DFT results

Fe$_{2}$NiIr (I4/mmm, No. 139) by r²SCAN, from the Fermi surface -> mean intraband plasma frequency 4.27 eV
YbAg5 (F-43m) by PBEsol, at 300 K with vibrations -> finite-temperature volume V at room temperature (DFT-PBEsol, vibrations included) 19.33 Å³ per atom